Simulation summary

Crystal  Case  Functional  Remark  Bader net charge q$_{B}$ of Sb at the top of the migration barrier [e]  net spin moment at the transition state of migration [μ_B]  d$_{NN}$(Sb) at the migration transition state [angstrom]  Deformation energy of the glass at the diffusion transition state [eV]
additional antimony atom in an amorphous SiBCN matrix containing 8% hydrogen  charge: 0, configurational average over supercells  DFT (r2SCAN)  the glass is a bond-switching model; charge or spin leaves the guest in some cells  0.54  1  2.16  1.14